## LiZrCu4 [F-43m]
PET-OMAD-S (machine-learned potential) results
lowest optical phonon at the zone centre (negative if imaginary): 107.7 cm⁻¹